Computed values

- amorphous Fe51Co35Ta14: r2SCAN meta-GGA (remark: a learned potential made the glass; some cells are partly ordered; this method failed its lab check) lattice component of the thermal conductivity at 300 K 0.71 W m⁻¹ K⁻¹
- amorphous Fe81B12Ni7: r2SCAN meta-GGA (remark: a learned potential made the glass; this method failed its lab check) lattice component of the thermal conductivity at 300 K 0.98 W m⁻¹ K⁻¹
- amorphous Ni80P20: r2SCAN meta-GGA (remark: a learned potential made the glass; this method failed its lab check) lattice component of the thermal conductivity at 300 K 0.86 W m⁻¹ K⁻¹
- amorphous Fe39Co31B20Ta10: r2SCAN meta-GGA (remark: a learned potential made the glass; this method failed its lab check) lattice component of the thermal conductivity at 300 K 0.69 W m⁻¹ K⁻¹
- amorphous Ni82B6P6Si6: r2SCAN meta-GGA (remark: a learned potential made the glass; this method failed its lab check) lattice component of the thermal conductivity at 300 K 0.94 W m⁻¹ K⁻¹
- amorphous Co88P12: r2SCAN meta-GGA (remark: a learned potential made the glass; some cells are partly ordered; this method failed its lab check) lattice component of the thermal conductivity at 300 K 0.93 W m⁻¹ K⁻¹
- amorphous Fe79B13P8: r2SCAN meta-GGA (remark: a learned potential made the glass; this method failed its lab check) lattice component of the thermal conductivity at 300 K 0.93 W m⁻¹ K⁻¹
- amorphous Fe66B24Si10: r2SCAN meta-GGA (remark: a learned potential made the glass; this method failed its lab check) lattice component of the thermal conductivity at 300 K 0.89 W m⁻¹ K⁻¹
- amorphous Co70Hf18Al12: r2SCAN meta-GGA (remark: a learned potential made the glass; this method failed its lab check) lattice component of the thermal conductivity at 300 K 0.60 W m⁻¹ K⁻¹
- amorphous Fe64Ni21B15: r2SCAN meta-GGA (remark: a learned potential made the glass; this method failed its lab check) lattice component of the thermal conductivity at 300 K 0.98 W m⁻¹ K⁻¹
- amorphous Fe82P18: r2SCAN meta-GGA (remark: a learned potential made the glass; some cells are partly ordered; this method failed its lab check) lattice component of the thermal conductivity at 300 K 0.93 W m⁻¹ K⁻¹
- amorphous Co70Hf18Fe12: r2SCAN meta-GGA (remark: a learned potential made the glass; this method failed its lab check) lattice component of the thermal conductivity at 300 K 0.62 W m⁻¹ K⁻¹